Within PET-OMat-S (machine-learned potential), hexagonal CrMoP2 in #187 (P-6m2 order with 6% unlike pairs) is found to have a total energy minus that of the P-6m2 configuration in which 12% of pairs are unlike of 2.988 meV per atom.